Computed values

- gaseous Sn(Me-amd)2, name: bis(N,N'-dimethylacetamidinato)tin: ωB97M-V//ωB97X-D3(BJ) (remark: not checked against measurements) IE_v 7.22 eV, adiabatic ionization energy (AIE) 6.63 eV
- 3C-SiC, V_C-Al_Si complex, lowest-energy configuration for each charge state: HSE06 (remark: not checked against measurements) hydrostatic strain-induced shift in formation energy for charge state q = +1 at ΔV/V = -1.5%, with E_F at the valence band maximum 28 meV, hydrostatic strain-induced shift in formation energy for charge state q = +1 at ΔV/V = +1.5%, with E_F at the valence band maximum -38 meV, formation energy relative to the unstrained crystal at -2% biaxial strain in the (001) plane, most stable orientation, defect charge +1, Fermi energy at the valence band edge 89 meV, formation energy relative to the unstrained crystal at +2% biaxial strain in the (001) plane, most stable orientation, defect charge +1, Fermi energy at the valence band edge 42 meV, E_form(ε = -1%) − E_form(ε = 0), uniaxial σ ∥ [110], q = +1, E_F = E_V, lowest-energy orientation 70 meV, E_form(ε = +1%) − E_form(ε = 0), uniaxial σ ∥ [110], q = +1, E_F = E_V, lowest-energy orientation 8 meV
- SiH2Cl2 adsorbed on Si-terminated CoSi2(111) precovered with 4.0 (Cp) per nm², 1.49 nm² cell: optB88-vdW//rev-vdW-DF2 (remark: the same calculation in rev-vdW-DF2 missed its lab check on clean surfaces; the layer has a lower arrangement that the search missed) E_ad (negative = bound) -0.58 eV
- clean TiO2-terminated (001) surface of tetragonal SrTiO3, etch step PF3(g) → F (on 1 Ti) + PF2 (on 1 O and 1 Ti) (PF3 breaking its P-F bond), 1.21 nm² slab cell: ωB97M-V//r2SCAN+rVV10 (remark: not checked against measurements) pre-reaction adsorption energy, negative for a bound state -0.65 eV, reaction energy referenced to the separated reactants -2.25 eV
- MoBr4 adsorbed on Mo(110) with an Si precoverage of 10.7 nm⁻², slab cell with a surface area of 1.12 nm²: rev-vdW-DF2 (remark: this method missed its lab check on clean surfaces; an adsorbed state may be short-lived; it may split as it lands; the clean surface was searched harder than the layer) change in adsorption energy relative to the clean surface (positive = weaker binding) 3.82 eV
- α-cristobalite SiO2(101) with 4.9 single silanols per nm², band of the antisymmetric Al-Cl stretch of Cl bonded to Al (mixed with the Al-O stretch of OH bonded to Al and Si; one mode per cell) at the reacting site after the step O-SiMe3* + AlCl3 → O-AlCl2* + SiMe3Cl (earlier: SiMe3(NMe2) binds at O-H and loses NMe2 as HNMe2), 1.6 nm² cell: rev-vdW-DF2 (remark: the product may have lower forms) avg. bond length (stretching bonds) 2.137 Å
- β-Si3N4 [P63/m], Pd_Si defect, charge -2, spin 1, about Cs symmetry, nucleus: N with 2 Si at 1.66 Å and 1 Pd at 2.05 Å, 2.05 Å from the atom with the most spin: HSE06 smallest-magnitude principal value of the ¹⁴N hyperfine tensor 17.9 MHz, ¹⁴N A-tensor eigenvalue of intermediate magnitude 20.2 MHz, ¹⁴N HFC tensor principal value of greatest magnitude 28.3 MHz, core-polarization contribution to the ¹⁴N isotropic hyperfine coupling constant -3.51 MHz
- the reaction AlH* → Al* + H* on Al/Cu-terminated η2-CuAl(001) (axes b < c < a): harmonic transition-state theory on optB88-vdW//rev-vdW-DF2 (remark: the same calculation in rev-vdW-DF2 missed its lab check on barriers) log10 k_fwd (s⁻¹) at 200 °C 7.4, log10 k_fwd (s⁻¹) at 300 °C 8.3, log10 k_fwd (s⁻¹) at 400 °C 9.0, log10(k_rev/s⁻¹) at 300 °C, per site at unit coverages 9.3
- clean Ge(100)-p(2×2) with buckled dimers, O atom (bonded to 2 H, and to Ge of the surface) of intact adsorbed H2O, at a coverage of 0.78/nm²: PBEsol ΔSCF on r2SCAN+rVV10 geometries O 1s core ionization energy (relative to the vacuum level of the surface with no adsorbate, calibrated using one experimental peak) 538.91 eV
- non-crystalline In–Ga–Zn oxide with [In]:[Ga]:[Zn] = 1:1:2, O atom (bonded to 1 In, 1 Ga and 2 Zn; 2.45 Å from the defect) at two interstitial H from a split H2 (charge 0; as one H on metal and a hydroxyl; the metals nearest to either H are Zn at 1.6 Å, Zn at 2.5 Å, In at 2.6 Å, In at 2.6 Å and In at 2.8 Å): r2SCAN (remark: not checked against measurements; a learned potential made the glass; with the core hole its sign may differ) O 1s binding energy shift in the initial-state approximation, relative to the O mean in the pristine film -0.05 eV, O 1s BE shift (initial state only, same atom, defective minus pristine) 0.21 eV
- a shorted capacitor of wurtzite AlN (0001) on Pt(111) and under Ti-ended TiN(111), 8 cation planes thick, fcc Pt and rock-salt TiN strained to fit the film, abrupt single-domain model: LDA on r2SCAN+rVV10 geometries (remark: not checked against measurements; an electrode reconstructed) up-minus-down polarization difference in n-type SBH, averaged over both electrodes 0.14 eV, energy per unit area for upward polarization relative to downward 3.26 J/m²
- amorphous-phase In2O3, O atom (bonded to 3 In at 2.05 to 2.14 Å), non-defective cell, melt-quench realization 6: r2SCAN (remark: such values missed their lab check; a learned potential made the glass) ¹⁷O quadrupole coupling constant (C_Q) 4.12 MHz, electric-field-gradient (EFG) asymmetry η 0.88
- amorphous InZnO_x (In/Zn = 1/1), O atom (neighbours Zn at 1.97 Å (which has 3 O), Zn at 2.13 Å (5 O), Zn at 2.13 Å (4 O), In at 2.17 Å (6 O), Zn at 2.50 Å (5 O); 2.51 Å from the defect) at an O vacancy with one H 2.3 Å away (charge -1; as H on metal; the missing O was bonded to 1 In and 3 Zn; the metals nearest to the vacant site are In at 1.5 Å, Zn at 1.7 Å, Zn at 1.9 Å, Zn at 2.4 Å and Zn at 3.4 Å): r2SCAN ΔSCF (remark: not checked against measurements; a learned potential made the glass; it may ionize in a larger cell; metals trap two of the electrons, and in HSE06 such forms are almost never as stable as charge +1; without the cell's charged background, about 0.2 eV higher per unit of positive charge) O 1s XPS binding energy shift vs. the mean over O atoms in the defect-free film -0.26 eV
- clean (-111) facet of m-ZrO2, band of the antisymmetric C-H stretch of CH3 bonded to N (the lower in wavenumber of 2 such; one mode per cell) at the reacting site after the step SiMe3(NMe2) → SiMe3* + NMe2*, 1.3 nm² per periodic cell: rev-vdW-DF2 (remark: the product may have lower forms) avg. bond length (stretching bonds) 1.108 Å
- substitutional C on one Te site with an adjacent Te vacancy on the opposite side of free-standing monolayer 2H-MoTe2: r2SCAN+rVV10 (remark: a lower bound, as the guest's own compounds aren't counted; not checked against measurements) neutral-defect formation energy (molybdenum-rich, C from graphite) 2.95 eV, neutral-defect formation energy (tellurium-rich, C from graphite) 3.61 eV
- reaction CH4* → CH3* + H* on Al-terminated γ-TiAl(110) precovered with 10.2 CH3 per nm², slab cell with a surface area of 1.37 nm²: r2SCAN+rVV10//rev-vdW-DF2 (remark: the same calculation in rev-vdW-DF2 missed its lab check on clean surfaces' barriers; the surface itself rearranges; the layer rearranges into a lower form than its reference; the layer has a lower arrangement that the search missed; counts from the reactant's rearranged layer; may include a further rebuilding of the surface; the slab's lower magnetic state isn't used) E_a from the adsorbed reactant 2.19 eV
- HfO2 [Pca21], Al on Hf's site next to Sc on Hf's site, charge -1, spin 1/2, about C1 symmetry, nucleus: Hf with 7 O at 2.03 to 2.29 Å, 2.29 Å from the atom with the most spin: r2SCAN on HSE06 geometries (remark: this charge is never the stable one; the electron may be partly the host's own) ∫(ρ↑ − ρ↓) dV over the atom's Voronoi cell -0.007 electrons
- BN [F-43m], C on B's site next to a vacancy of N, charge +1, spin 1/2, about C3v symmetry, nucleus: B with 4 N at 1.56 Å, 3.7 Å from the atom with the most spin, mean of 3 alike: r2SCAN on HSE06 geometries (remark: in a test radical the isotropic part was over 25% off the all-electron value) ¹¹B Fermi contact term A_iso 3.51 MHz, b(¹¹B) (A∥ = a + 2b) 0.62 MHz
- MgZnSe2 [P-4m2], H_Se defect, ordered alloy: DD-RSH-CAM minimum H–Mg interatomic distance in charge state +1 1.87 Å, displacement of H from the lattice site in charge state +1 0.80 Å, minimum H–Mg interatomic distance in charge state -1 1.78 Å, displacement of H from the lattice site in charge state -1 1.43 Å
- clean wurtzite ZnO(10-10) slab, ordered monolayer of the thiol C6H6S (R-SH → RS* + H*, R = phenyl, H* on a surface anion), surface density 2.98 molecules per nm², 1 in each cell: optB88-vdW on rev-vdW-DF2 geometries (remark: this kind of calculation missed its lab check; such changes were mostly too negative) work function change upon coating (vacuum level shift, no band bending) -0.68 eV
- Rh(100) with adsorbed BOC(CH3)(CHC(CH3)(O)): optB88-vdW//rev-vdW-DF2 (remark: the same calculation in rev-vdW-DF2 missed its lab check) ΔE_f [BH3(g)/H2O(g)/CH4(g)/H2(g) reference] 1.26 eV
- adsorbate-free W(110), F atom (bonded to C, and to W of the surface; one of 3 alike) of intact adsorbed hexafluorobutadiene, at a coverage of 0.88/nm²: r2SCAN ΔSCF on r2SCAN+rVV10 geometries (remark: not checked against measurements; at best metastable, as a reacted form is lower) ΔE_B(F 1s) + Φ(adsorbate-free surface), relative to the average over 3 F bonded to C in gaseous C4F6 -4.00 eV, initial-state part of the F 1s shift (relative to F bonded to C in gaseous C4F6, a mean over 3 such atoms, after adding the adsorbate-free surface's work function) -0.42 eV, final-state (screening) part of the F 1s shift (relative to F bonded to C in gaseous C4F6, a mean over 3 such atoms, after adding the adsorbate-free surface's work function) -3.58 eV
- bare Ir(111), C atom (bonded to 3 H and C; C-C 1.49 Å; one of 4 alike) of intact adsorbed Ir(acac)3, coverage 0.63 per nm²: PBEsol ΔSCF on r2SCAN+rVV10 geometries (remark: its lab check passed, but had no case like this) E_B(C 1s) (E_F = 0, calibrated to one experimental line) 284.75 eV
- pristine (0001) facet of hexagonal-phase La2O3, surface O atom (bonded to 3 La, and to C of the adsorbate; 0.5 Å above the adsorbate-free surface's top heavy atom) beside intact adsorbed acetic acid, at a coverage of 0.83/nm²: HSE06 ΔSCF on r2SCAN+rVV10 geometries (remark: its lab check passed, but had no case like this; at best metastable, as a reacted form is lower; a little less sure, as it converged slowly) O 1s core ionization energy (relative to the vacuum level of the surface with no adsorbate, calibrated using one experimental peak) 535.23 eV
- ZrC [Fm-3m], vacancy-mediated migration of Sn, substituting for Zr, as a complex with a vacant Zr site: RPBE on r2SCAN geometries (remark: not checked against measurements; a lower path may be missing; activation energies built on it missed their lab check) barrier to long-range 3D migration 5.52 eV, maximum saddle-point energy of the dopant-moving jumps, with the lowest dopant–vacancy pair as zero 3.88 eV
- polar orthorhombic (Pca21) ZrO2 with uncompensated vacancies on 1.56% of the O sites, (111) film at 0% biaxial strain, Zr32O63 cell, uniform polarization reversal with oxygen crossing the cation planes, through Pbcm: HSE06 on r2SCAN+rVV10 geometries (remark: not checked against measurements) switching barrier E_b 159.5 meV per formula unit
- rock-salt-structured CaO with Ca-site Sr substitution (2 in 16 f.u.), one quasi-random cell, stress-free, space group Fmmm: HSE06 on r2SCAN+rVV10 geometries (remark: not checked against measurements) computed E_g 5.23 eV
- amorphous In-Ga-Zn oxide (In:Ga:Zn = 3:1:1), O atom (bonded to 3 In and 1 Ga; 3.59 Å from the defect) at an O vacancy holding two H (charge +2; as one H on metal and a hydroxyl; the missing O was bonded to 4 In; nearest metals In at 2.1 Å, In at 2.5 Å, In at 2.6 Å, In at 3.1 Å and In at 3.7 Å): r2SCAN (remark: such values missed their lab check; a learned potential made the glass) ¹⁷O quadrupole coupling constant (C_Q) 2.38 MHz, electric-field-gradient (EFG) asymmetry η 0.47
- the aqueous equilibrium [Cd(C2H4NO2)(H2O)4]⁺ + H2O ⇌ [Cd(C2H4NO2)(OH)(H2O)4] + H⁺, ligand, in any protonation state: glycinate: r2SCAN-D4/SMD//B3LYP-D4 with no outer waters and a literature proton hydration energy (remark: the same calculation in ωB97M-V/SMD missed its lab check; the method's mean absolute error on like measurements is 4.0 log units) dissociation constant (pKa, 25 °C) 14.8
- wurtzite Al0.75Sc0.25N:Zr with 6.25% cation-site substitution and 2.08% of cation sites vacant for charge compensation, ε = -1% (biaxial), (0001) film, Al32Sc12Zr3N48 SQS supercell, collective wurtzite-to-wurtzite inversion via the layered-hexagonal geometry: HSE06 on r2SCAN+rVV10 geometries computed E_g (at the transition state) 2.69 eV
- 2H-AlN, Ti_Al-Be_Al complex, charge -1, spin 1/2, about Cs symmetry, nucleus: Al with 4 N at 1.85 to 1.90 Å, 3.22 Å from the atom with the most spin, mean of 2 alike: PBEsol on HSE06 geometries (remark: the isotropic part lacks core polarization) isotropic hyperfine parameter a for ²⁷Al 10.5 MHz, ²⁷Al anisotropic hyperfine constant b (A∥ = a + 2b) 0.92 MHz
- diamond cubic Si [Fd-3m], Se_Si-Sb_Si complex, charge 0, spin 1/2, about C3v symmetry, nucleus: Si with 4 Si at 2.36 Å, 4.46 Å from the atom with the most spin, mean of 3 alike: r2SCAN on HSE06 geometries (remark: probably depends on the cell's size) ∫(ρ↑ − ρ↓) dV over the atom's Voronoi cell 0.002 electrons